Calculated properties

Q: What does SOGGA give for the (110) surface of Ti3Nb2Ru5 [P4/mmm] (6.5 Å film) (remark: doubtful: it includes the strain energy of another functional's geometry)?
A: The specific surface energy is 2.78 J/m^2.